First-principles data

Compound  Case  Theory  Remark  F-Al bond distance [Å]
AlN(0001) with a 3:4 ratio of adsorbed F to top-layer Al  surface F atom (bonded to Al; 0.1 Å below the adsorbate-free surface's top heavy atom; one of 2 alike) beside reacted SiH2Cl2 (split into ClH2Si (on Al and F) and Cl (on Al)), coverage 1.00 per nm²  r2SCAN+rVV10  the slab has an unscreened polarization field; other products may be lower  1.67